Task: estimate the DFT (PBEsol) result for Si at the Ge position (site 1 of 3) in AlZn3La2Ge4 (C222) (1 in 12).
Answer: substitution energy 0.2 eV

Task: estimate the r2SCAN meta-GGA result for BiBa2Li2Sb (Imma).
Answer: cell volume per atom 32 Å³/atom